DFT results

compound & theory & remark & result \\
\hline
a single Mo adatom on Cu(111) with Pd in a quarter of its top layer & transition-state theory on PBEsol with r²SCAN+rVV10's prefactor & not checked against measurements; the added element's arrangement is assumed & rate per path of hopping in the easiest direction (25 °C) 7.9e+09 s⁻¹; rate per path of hopping in the easiest direction (100 °C) 2.1e+10 s⁻¹ \\
single Ru adatom on Ru(0001) at an O coverage of 0.25 ML & transition-state theory on RPBE & not checked against measurements; the adatom is metastable, as it's lower once it enters or rearranges the surface; the added element's arrangement is assumed; the prefactor is assumed, and may be tenfold off & rate per path of hopping in the easiest direction (25 °C) 0.017 s⁻¹; rate per path of hopping in the easiest direction (100 °C) 18 s⁻¹; rate per path of hopping in the easiest direction (250 °C) 54000 s⁻¹; rate per path of hopping in the easiest direction (400 °C) 4.9e+06 s⁻¹ \\